Simulation summary

Os2Al3 (I4/mmm)
functional: r2SCAN
electron-phonon resistivity at 300 K: 13.4 uOhm cm